[DFT (LDA)] monoclinic MgSnZn2O4 [C2/m, no. 12]: reciprocal of the direction-averaged inverse hole effective mass = 0.865 m_0
[DFT-PBEsol] orthorhombic GeTiO3 [Amm2, no. 38]: reciprocal of the direction-averaged inverse hole effective mass = 0.659 m_0
[GFN1-xTB (tight binding)] willemite-II trisilicon tetranitride [I-43d, no. 220] (remark: doubtful): reciprocal of the direction-averaged inverse hole effective mass = 2.399 m_0
[DFT-r2SCAN] monoclinic ordered In0.75Al0.25N [Cm, no. 8], -0.75% biaxial strain in the (001) plane: reciprocal of the direction-averaged inverse hole effective mass = 0.296 m_0, elastic strain energy = 1.367 meV atom⁻¹, mean biaxial stress (tension positive) = -1.890 GPa
[DFT-PBE] GaAl4Sb5 [Cm], +1.2% biaxial strain in the (100) plane: reciprocal of the direction-averaged inverse hole effective mass = 0.119 m_0, elastic strain energy = 2.669 meV atom⁻¹, mean biaxial stress (tension positive) = 1.170 GPa
[DFT-PBEsol] rhombohedral PbZnSTe [R3m, no. 160] (remark: doubtful): reciprocal of the direction-averaged inverse hole effective mass = 0.353 m_0
[TPSS] cubic ordered Cd0.25Zn0.75O [P-43m, no. 215]: reciprocal of the direction-averaged inverse hole effective mass = 0.217 m_0
[r²SCAN+D3(BJ)] InSc3N4 [P-6m2], +2.25% shear strain between [11-20] and [0001]: reciprocal of the direction-averaged inverse hole effective mass = 0.340 m_0, elastic strain energy = 2.602 meV atom⁻¹, shear stress = 2.726 GPa
[DFT (LDA)] tetragonal TiSn3O6 [P4/mmm, no. 123]: reciprocal of the direction-averaged inverse hole effective mass = 0.350 m_0
[DFT-r2SCAN] monoclinic Ba2SrTi3O9 [Pm, no. 6] (remark: doubtful): reciprocal of the direction-averaged inverse hole effective mass = 1.289 m_0
[vdW-DF-C09] PbAl2ZrO6 [R32], on the lattice of BaAl2ZrO6: reciprocal of the direction-averaged inverse hole effective mass = 1.380 m_0
[DFT-PBEsol] tetragonal Ga2S2Te [I4_1md, no. 109] (remark: doubtful): reciprocal of the direction-averaged inverse hole effective mass = 0.492 m_0
[optB88-vdW] LiNbO2 [P63/mmc], +2% biaxial strain in the (11-20) plane: reciprocal of the direction-averaged inverse hole effective mass = 0.690 m_0
[DFT-PBE] Li2TaNbO6 [C2], -1.5% biaxial strain in the (001) plane (remark: doubtful): reciprocal of the direction-averaged inverse hole effective mass = 1.512 m_0
[PBE+D3(BJ)] Ga4TeSe2S [P3m1] (remark: doubtful): reciprocal of the direction-averaged inverse hole effective mass = 0.382 m_0
[mBJ] monoclinic H2CdSnO4 [Pm, no. 6] (remark: doubtful): reciprocal of the direction-averaged inverse hole effective mass = 2.537 m_0
[DFT (LDA)] WMo3O8 [P-6m2], -2% uniaxial strain along [1-100]: reciprocal of the direction-averaged inverse hole effective mass = 0.531 m_0
[revPBE] cubic boron nitride: reciprocal of the direction-averaged inverse hole effective mass = 0.525 m_0
[AM05] cubic barium zirconium oxide, +3% biaxial strain in the (001) plane (remark: doubtful): reciprocal of the direction-averaged inverse hole effective mass = 1.248 m_0
[GLLB-SC] alpha-gallium sesquioxide, +2% uniaxial strain along [0001]: reciprocal of the direction-averaged inverse hole effective mass = 1.438 m_0
[revPBE+D3(BJ)] SnGeSi2O8 [Pmmm], +1.5% uniaxial strain along [010], other dimensions held: reciprocal of the direction-averaged inverse hole effective mass = 1.495 m_0
[PW91] rhombohedral ScZnAlO4 [R3m, no. 160], -3.6% biaxial strain in the (0001) plane, other dimensions held (remark: doubtful): reciprocal of the direction-averaged inverse hole effective mass = 1.899 m_0
[PBE+D3(BJ)] trigonal Hf2Zr2SnS10 [P-3m1, no. 164], +1.5% biaxial strain in the (0001) plane, other dimensions held: reciprocal of the direction-averaged inverse hole effective mass = 0.701 m_0, elastic strain energy = 4.576 meV atom⁻¹, mean biaxial stress (tension positive) = 2.384 GPa
[DFT-PBEsol] orthorhombic ordered Sc0.6Al0.4N [Immm, no. 71]: reciprocal of the direction-averaged inverse hole effective mass = 0.404 m_0, G_VRH = 161.8 GPa, modulus of elasticity (Hill average) = 392.2 GPa
[DFT-PBEsol] CdZn4O5 [Imm2] (remark: doubtful: the gap is so narrow that the bands may be inverted): reciprocal of the direction-averaged inverse hole effective mass = 0.185 m_0
[revPBE] trigonal Pb2MgS2Se [P3m1, no. 156]: reciprocal of the direction-averaged inverse hole effective mass = 0.244 m_0
[PBE+D3(BJ)] hexagonal Al6N5P [P-6m2, no. 187]: reciprocal of the direction-averaged inverse hole effective mass = 1.597 m_0
[DFT-PBEsol] trigonal Cd5HgS6 [P3m1, no. 156], +1.12% shear strain between [0001] and [11-20]: reciprocal of the direction-averaged inverse hole effective mass = 0.269 m_0, elastic strain energy = 0.140 meV atom⁻¹, shear stress = 0.164 GPa
[DFT-r2SCAN] orthorhombic KScPb2S6 [Amm2, no. 38] (remark: doubtful): reciprocal of the direction-averaged inverse hole effective mass = 0.338 m_0
[DFT-PBE] orthorhombic lutetium orthotantalate [Pmn2_1, no. 31] (remark: doubtful): reciprocal of the direction-averaged inverse hole effective mass = 4.469 m_0
[revPBE+D3] InAl5P6 [P3m1]: reciprocal of the direction-averaged inverse hole effective mass = 0.397 m_0
[WC] monoclinic silver plumbite [C2/c, no. 15], -3% uniaxial strain along [100], other dimensions held (remark: doubtful): reciprocal of the direction-averaged inverse hole effective mass = 0.955 m_0